First-principles data

Crystal; Space group; Case; Method; Remark; Result
a-HfO2 slab with 6.7 surface OH per nm²; -; "reaction O-H* + Hf(MeCp)2Me(OMe) → O-Hf(MeCp)2(OMe)* + CH4 (Hf(MeCp)2Me(OMe) = methoxo(methyl)bis(methylcyclopentadienyl)hafnium) at a full inhibitor layer of butylphosphonic acid (bound by BuPO3H2 + OH* → PC4H10O3* + H2O; 3.3 per nm²), 1.19 nm² periodic slab model"; HSE06-D3(BJ)//r²SCAN+rVV10; "not checked against measurements; a spectator ligand has slipped on or left its metal; one patch of a glass that a learned potential made"; reaction energy (from the separated reactants to the adsorbed products) 0.30 eV
amorphous mixed oxide of indium, gallium and zinc in the atomic proportions 5:1:3; -; mean spectrum of 32 random O atoms, 1 eV-broadened spectrum of the pristine material, energy-calibrated to the exp. ZnO peak; LAK with a full core hole on r²SCAN geometries; "not checked against measurements; a learned potential made the glass"; peak cross-section of the O K-edge absorption (the only peak) 0.90 Mb
gas-phase reaction In(OtBu)3 + NH3 → In(NH2)(OtBu)2 + tBuOH; -; -; transition-state theory on ωB97M-V//PBE0-D3(BJ); "not checked against measurements; the saddle lies below the separated products; the reactants first form a complex; the barrier from the reactants' complex may be much higher"; "log10 of the rate per molecule in s⁻¹ under 100 Pa of the co-reactant (200 °C) 6.4; log10 of the rate per molecule in s⁻¹ under 100 Pa of the co-reactant (300 °C) 5.8; log10 of the rate per molecule in s⁻¹ under 100 Pa of the co-reactant (400 °C) 5.3"
wurtzite gallium nitride; -; Sc(Ga)–v(N) complex, net magnetization 0 μB (q = +3), 1 μB (q = +2), metastable geometry for q = +3; HISS; "the pair isn't bound at some charges; such values missed their lab check"; "relaxation energy (charge +3, from the geometry of charge +2) 0.77 eV; Huang Rhys factor (charge +3, from the geometry of charge +2) 30; effective phonon energy (charge +3, along the +3/+2 configuration coordinate) 22 meV; relaxation energy (charge +2, from the geometry of charge +3) 0.82 eV; Huang Rhys factor (charge +2, from the geometry of charge +3) 30; effective phonon energy (charge +2, along the +3/+2 configuration coordinate) 24 meV"
reaction Rh(C2H4)2(Cp)* + O* → Rh(C2H4)2* + cyclo[CH(O)CHCHCHCH]* on Rh(111); -; -; harmonic transition-state theory on rev-vdW-DF2; "this method missed its lab check on barriers; the barrier may be too low, as DFT didn't follow the whole path; only an estimate, as no saddle converged"; log10 of the backward rate constant in s⁻¹ (300 °C, per site at unit coverages) 1.4
gaseous Mn(MeCp)(CO)2; -; name: dicarbonyl(methylcyclopentadienyl)manganese; binary-encounter-Bethe (BEB) theory on Hartree-Fock orbitals with an ωB97M-V threshold; "not checked against measurements; Hartree-Fock's electronic state may differ from DFT's; a ground state's spin is unsure"; "peak total electron-impact ionization cross section 20.4 Å²; electron energy at the peak of the ionization cross section 86 eV"
low-density amorphous structure of InGaZnO4 at 5.24 grams per cubic centimetre; -; "O atom (bonded to 1 In and 2 Zn; to 2 In and 2 Zn without the defect; 1.74 Å from the defect) at an O vacancy holding two H (charge +2; as one H on metal and a hydroxyl; the missing O was bonded to 2 In and 2 Zn; nearest metals Zn at 1.9 Å, Zn at 2.0 Å, In at 2.3 Å, In at 2.7 Å and Ga at 3.5 Å)"; HSE06 on r²SCAN geometries; "such values missed their lab check; a learned potential made the glass; the sign means little, as η is near 1"; quadrupole coupling C_Q of ¹⁷O -4.23 MHz
aqueous reaction H3PO4 + Y(OH)2(OYCl2(H2O))(H2O) → YCl2(OP(O)(OH)2)(H2O) + Y(OH)3(H2O); -; solutes in molecular (undissociated) form, 1 M in pure water, implicit solvation only; r²SCAN-D4/SMD//B3LYP-D4; checked against only a few measurements; Gibbs energy of reaction at 25 °C -4.2 kJ/mol
trigonal Pd2Al3; P-3m1; 0.2 at.% Pd-rich; RPBE + transition-state theory with r²SCAN vibrations; "the same calculation in r2SCAN missed its lab check on diffusion in compounds; a lower path may exist"; "Arrhenius activation energy at 300 °C of the net-transport (not tracer) diffusivity of Al (in the basal plane) 1.63 eV; log10 of the net-transport (not tracer) diffusivity of Al in cm²/s at 100 °C (in the basal plane) -20.8; log10 of the net-transport (not tracer) diffusivity of Al in cm²/s at 300 °C (in the basal plane) -13.1; log10 of the net-transport (not tracer) diffusivity of Al in cm²/s at 400 °C (in the basal plane) -11.0"
diamond cubic silicon; Fd-3m; B(Si)–Fe(i) complex, charge 0, spin 3/2, about C3v symmetry, nucleus: Si with 4 Si at 2.35 to 2.36 Å, 4.62 Å from the atom with the most spin, mean of 3 alike; r²SCAN on HSE06 geometries; the isotropic part lacks core polarization; "isotropic ²⁹Si hyperfine coupling a -4.40 MHz; axial ²⁹Si hyperfine coupling b (A∥ = a + 2b) -0.57 MHz"
OCH2CF3⁻ formation from SiF3(OCH2CF3) by gas-phase DEA with loss of neutral SiF3; -; -; ωB97M-V//ωB97X-D3(BJ); not checked against measurements; thermochemical threshold energy at 0 K 2.94 eV
electron-impact ion-pair formation from gas-phase MoF3Cl giving MoF3⁺ and Cl⁻; -; -; ωB97M-V//ωB97X-D3(BJ); not checked against measurements; thermochemical threshold energy at 0 K 9.21 eV
N on O's site in amorphous In-Zn oxide (In:Zn = 1:3); -; at an O site originally bonded to Zn at 1.97 Å, Zn at 1.99 Å, Zn at 2.06 Å, In at 2.22 Å, Fermi level at the conduction band minimum, against ½N2 and ½O2; DD-PBE0; "a learned potential made the glass; not checked against measurements, and a related check on crystals missed; one site in one model"; "formation energy (charge +1) 5.71 eV; formation energy (charge -1) 3.58 eV"
amorphous mixed oxide of indium, gallium and zinc in the atomic proportions 2:1:3; -; "O atom (bonded to 2 In and 2 Zn; 2.80 Å from the defect) at interstitial H (charge -1; as H on metal; nearest metals Zn at 1.7 Å, In at 2.0 Å, Zn at 3.0 Å, In at 3.0 Å and Zn at 3.5 Å)"; r2SCAN; "not checked against measurements; a learned potential made the glass; usually not the lowest form at this charge; without the cell's charged background, about 0.2 eV higher per unit of positive charge; with the core hole its sign may differ"; "initial-state O 1s binding-energy shift (relative to its element's mean in the defect-free film) 0.23 eV; initial-state O 1s binding-energy shift (relative to the same atom without the defect) -0.12 eV"
bare, unpassivated (110) NiAl; -; "surface Ni atom (bonded to 6 Al and 4 Ni, and to Ga of the adsorbate; 0.2 Å below the adsorbate-free surface's top heavy atom) beside intact adsorbed GaEt3, θ = 1.08 nm⁻²"; r²SCAN ΔSCF on r²SCAN+rVV10 geometries; "its lab check passed, but had no case like this; at best metastable, as a reacted form is lower"; "core-level Ni 2p3/2 binding energy (from the Fermi level, calibrated to one measured line) 852.88 eV; core-level Ni 2p3/2 binding-energy shift (relative to the substrate's own line) 0.01 eV; initial-state part of the Ni 2p3/2 shift (relative to the substrate's own line) -0.01 eV; final-state (screening) part of the Ni 2p3/2 shift (relative to the substrate's own line) 0.02 eV"
interstitial B at the Σ5 (310)[001] symmetric tilt grain boundary in CsCl-type RuAl; -; one solute atom per 0.84 nm²; r2SCAN; not checked against measurements; "Rice-Wang change in the work of separation per solute atom (negative if embrittling) (solute at its most stable site on either fracture surface) 0.12 eV; change in the work of separation per area (solute at its most stable site on either fracture surface) 0.02 J/m²; free-surface segregation energy from an interstitial site in bulk RuAl (negative if bound) (solute at its most stable site on either fracture surface) -1.24 eV"